compound; space group; theory; effective mass of electrons [m0]
hexagonal SnCdSeTe; P6_3mc; r2SCAN+rVV10; 0.13